Computed values

When the (11-20) surface of Au2In2SnBi in R3m (6.9 Å film) is calculated with r2SCAN meta-GGA, the average nearest-neighbor distance ⟨d$_{NN}$⟩ is 2.821 Å, the film thickness measured between the outermost atomic centers is 5.040 Å and the closest atom–atom distance is 2.730 Å.